Mg₂ZrO₄ (space group C2/m) | SevenNet-0 (machine-learned potential) | lowest q = 0 optical phonon frequency ν_opt (minus sign if imaginary): 127.9 1/cm
In3GaP2Sb2 (space group R3m) | GGA-PBEsol | lowest q = 0 optical phonon frequency ν_opt (minus sign if imaginary): 29.50 1/cm
In₂Te (space group R-3m) | r2SCAN meta-GGA | lowest q = 0 optical phonon frequency ν_opt (minus sign if imaginary): 44.69 1/cm
VMoP₂ (space group P-3m1) | GGA-PBEsol | lowest q = 0 optical phonon frequency ν_opt (minus sign if imaginary): 228.0 1/cm | ρph(300 K) in the ab plane: 25.19 μΩ-cm | c-axis ρe-ph at 300 K: 12.76 μΩ-cm | λep: 0.279 | 300 K electron mean free path: 7.663 nm
Hf₂ZrCN₂ (space group P3m1), +3% uniaxial strain along [11-20], other dimensions held | GGA-PBEsol | lowest q = 0 optical phonon frequency ν_opt (minus sign if imaginary): 90.78 1/cm
La2Au3Ga (space group Pmm2) | PET-OMAD-S (machine-learned potential) (remark: doubtful: it relaxed to a cell whose proportions differ from the given one's by over 8%) | lowest q = 0 optical phonon frequency ν_opt (minus sign if imaginary): 55.62 1/cm
InGa3P3Sb (space group R3m), on the lattice of InAl3P3Sb | GGA-PBEsol | lowest q = 0 optical phonon frequency ν_opt (minus sign if imaginary): 42.41 1/cm
Y2SeH4 (space group R-3m) | MACE-MPA-0 (machine-learned potential) | lowest q = 0 optical phonon frequency ν_opt (minus sign if imaginary): 102.6 1/cm
IrRhPt₁₀ (space group I4/mmm), +1.5% biaxial strain in the (001) plane | PET-OMAD-S (machine-learned potential) | lowest q = 0 optical phonon frequency ν_opt (minus sign if imaginary): 55.95 1/cm
Sr₃Ca₃CoCu₂Al₃ (space group Cm) | r2SCAN meta-GGA | lowest q = 0 optical phonon frequency ν_opt (minus sign if imaginary): 73.16 1/cm
ZrVC (space group I-42d) | PET-MAD-S 1.6 (machine-learned potential) | lowest q = 0 optical phonon frequency ν_opt (minus sign if imaginary): 71.26 1/cm
Zr₆PtSb₂ (space group P-62m) | r2SCAN meta-GGA | lowest q = 0 optical phonon frequency ν_opt (minus sign if imaginary): 96.04 1/cm